Computed values

Formula  Space group  Case  Theory  Result
SnSiO<sub>4</sub>  P2<sub>1</sub>  under 3 GPa  PBE  V/N 13.9 Å³ per atom
NaPbI<sub>3</sub>  Pm-3m  -  r²SCAN  calculated band gap E<sub>g</sub> 1.69 eV
K<sub>2</sub>Au<sub>2</sub>I<sub>3</sub>Cl<sub>3</sub>  Fmm2  -  HSE06@PBE  calculated smallest direct gap 0.902 eV
LiAlFe<sub>4</sub>Se<sub>8</sub>  F-43m  -  SevenNet-l3i5 (machine-learned potential)  formation energy per atom -0.40 eV atom⁻¹